DFT results

Task: estimate the HSE06 result for SrCaMg8Ge6 (space group I4/mmm) (remark: doubtful: it includes the strain energy of another functional's geometry).
Answer: E$_{mix}$ (ref. SrMg$_{4}$Ge$_{3}$ and CaMg$_{4}$Ge$_{3}$, both P4/mmm) 1.039 meV atom⁻¹